Simulation summary

amorphous In-Ga-Zn oxide (In:Ga:Zn = 3:1:1), O atom (bonded to 2 In and 2 Zn; 3.47 Å from the defect) at interstitial H (charge +1; as a hydroxyl; nearest metals In at 2.6 Å, In at 2.6 Å, In at 2.6 Å, Ga at 2.7 Å and In at 2.8 Å) by DFT (r2SCAN) (remark: not checked against measurements; a learned potential made the glass; includes a lasting rearrangement of the glass; without the cell's charged background, about 0.2 eV higher per unit of positive charge; with the core hole its sign may differ) => initial-state O 1s binding-energy shift (relative to its element's mean in the defect-free film) 0.07 eV, initial-state O 1s binding-energy shift (relative to the same atom without the defect) 0.24 eV
clean AlN(000-1)-(2×2) surface with Al adatoms, reaction CBr4(g) → CBr3* + Br* (dissociative adsorption; CBr3 goes to the Al adatom and Br to the N rest atom) at an adatom and the nearest rest atom (bare Al and bare N), 1.00 nm² cell by r2SCAN+rVV10 => zero-point correction to the reaction energy (from the separated reactants to the product) 0.01 eV
bare Rh(111), band of the symmetric C-H stretch of CH2 bonded to C and Zn (mixed with the antisymmetric C-H stretch of CH3 bonded to C; one mode per cell) at the reacting site after the step ZnEt2 → ZnEt* + Et*, 1.0 nm² cell by rev-vdW-DF2 (remark: not checked against measurements; the product may have lower forms) => infrared intensity (per cell, field normal to the surface) 3.4 km/mol
pristine (10-10) facet of GaN, one impact of a neutral 15 eV Ar atom, incident along the normal, on a line that passes 1.79 Å from N at the top and 1.80 Å from Ga 0.3 Å below the top, slab at 0 K, at the moment of the greatest force on the projectile by r2SCAN molecular dynamics (remark: one trajectory, not a mean) => force on the projectile 16.4 eV/Å, distance from the projectile to the nearest Ga atom 1.88 Å, depth of the projectile (below the host's highest atom, negative above it) -0.41 Å, kinetic energy of the projectile 3.21 eV
the reaction SiCl4* → SiCl3* + Cl* on Ni-terminated δ-Ni2Si(100) (axes b < a < c) precovered with 7.6 O per nm², 1.05 nm² cell by harmonic transition-state theory on RPBE//rev-vdW-DF2 (remark: the layer has a lower arrangement that the search missed; the surface itself rearranges; counts from the reactant's rearranged layer; may include a further rebuilding of the surface; any barrier to entering the layer is left out) => log10 of the reaction probability per collision from the gas (300 °C, if the layer doesn't block it) -17.5
amorphous In-Ga-Zn oxide (In:Ga:Zn = 1:2:1), O atom (bonded to 3 Ga; 3.64 Å from the defect) at an O vacancy (charge +2; the missing O was bonded to 1 In and 2 Zn; nearest metals Zn at 2.0 Å, In at 2.0 Å, Zn at 2.1 Å, Ga at 3.5 Å and In at 3.7 Å) by HSE06 on r2SCAN geometries (remark: such values missed their lab check; a learned potential made the glass; includes a lasting rearrangement of the glass) => quadrupole coupling C_Q of ¹⁷O 4.31 MHz
Co at the Σ19 (331) symmetric tilt grain boundary about [1-10] in fcc Cu, substituting for Cu, 3.59 solute atoms per nm² by DFT (LDA) (remark: the solute's site lies off the boundary plane) => magnetic moment of the Co solute 1.33 μB
Ca+Nb co-substituted GaN in the zinc blende structure (cation site fractions: Ca 25%, Nb 12.5%), stress-free, one quasi-random Ga30Ca12Nb6N48 cell by r2SCAN+rVV10 (remark: not checked against measurements) => lattice constant a 4.713 Å
zinc-blende boron nitride, nearest-neighbor Mg_{B}–C_{B} pair, in its lowest form at each charge by DFT (r2SCAN) (remark: not checked against measurements) => lowest principal value of the elastic dipole (positive if it expands the crystal) (charge 0) 19.2 eV, middle principal value of the elastic dipole (positive if it expands the crystal) (charge 0) 20.5 eV, highest principal value of the elastic dipole (positive if it expands the crystal) (charge 0) 23.8 eV
gas-phase dissociative electron attachment e⁻ + Pd(OH)(Me-amd) → Pd(Me-amd) + OH⁻, Me-amd: N,N'-dimethylacetamidinato by B2GP-PLYP-D3(BJ)//ωB97X-D3(BJ) (remark: not checked against measurements) => thermochemical threshold energy at 0 K 1.31 eV
W(110) slab, initially bare, with N surface coverage of 3.5 atoms per square nanometre, 0.85 nm² cell by r2SCAN+rVV10 (remark: this method missed its lab check on level shifts) => work function 5.12 eV, change in work function from the unmodified surface 0.19 eV
gaseous Ti(C2H5)3F by ωB97X-D3(BJ) => dipole moment 1.81 D
one Br atom on free-standing monolayer 1H-WSe2 with two Se vacancies, one in each face and as close as they can be, where it lands by RPBE-D3(0) on r2SCAN+rVV10 geometries => net spin moment 1 μB
gaseous PtBrF5 by PW6B95-D3(BJ)//ωB97X-D3(BJ) (remark: the singlet is spin-contaminated, so the true gap may be twice this; strong spin-orbit coupling is left out) => energy of the singlet relative to the triplet 5.2 kJ/mol
an O vacancy near the interface of SiO2 on Si0.75Ge0.25(110) strained to Si, 4.3 Å into the amorphous SiO2 from interface 1, at a site bonded to 2 Si by HISS (remark: one site in one model; the same calculation in HSE06 missed its lab check) => effective correlation energy U (charge +1) -2.11 eV
α-quartz SiO2(0001) with 9.7 geminal silanols per nm², band of the O-H stretch of weakly hydrogen-bonded OH bonded to Si (one mode per cell) at the reacting site after the step O-H* + HfCl4 → O-HfCl3* + HCl, 1.4 nm² cell by r2SCAN+rVV10 (remark: such values missed their lab check in r2SCAN+rVV10; the product may have lower forms) => harmonic wavenumber 3738 cm-1, harmonic wavenumber with D in place of H 2723 cm-1